{"compound": "gaseous ZnCl(iPr-amd)", "system": "name: chloro(N,N'-diisopropylacetamidinato)zinc", "method": "G0W0@ωB97X-D3(BJ)//ωB97X-D3(BJ)", "remark": "not checked against measurements", "ionisation energy of occupied level 26, counted from the highest, degenerate levels grouped [eV]": 22.5, "ionisation energy of occupied level 27, counted from the highest, degenerate levels grouped [eV]": 23.5, "ionisation energy of occupied level 28, counted from the highest, degenerate levels grouped [eV]": 23.8, "ionisation energy of occupied level 29, counted from the highest, degenerate levels grouped [eV]": 25.2, "ionisation energy of occupied level 30, counted from the highest, degenerate levels grouped [eV]": 27.0, "ionisation energy of occupied level 31, counted from the highest, degenerate levels grouped [eV]": 29.3}